| Crystal | Space group | System | Theory | Remark | Configurational energy relative to the ordered Cm structure containing 48% unlike pairs [meV/atom] |
|---|---|---|---|---|---|
| Ga₅In₂As₇ | Cm | Cm order with 38% unlike pairs | HSE06 hybrid DFT | doubtful: it includes the strain energy of another functional's geometry | 3.139 |
| Al₃Ga₄As₇ | Cm | Cm order with 43% unlike pairs | DFT (PBE) | - | -0.164 |
| Mg3Zn4O7 | Cm | Cm order with 43% unlike pairs | PBE+D3(BJ) | doubtful: it includes the strain energy of another functional's geometry | 0.907 |